Simulation summary

BEEF-vdW gives an Au_Rh center in tetragonal Ir-Rh-Ni compound IrRhNi2 (I-4m2) (1 in 9) a DOS within ~0.4 eV of EF of 1.426 states/eV per atom.
LDA predicts that ZrCo3B2 (R-3m) has a DOS within ~0.4 eV of EF of 0.567 states/eV per atom.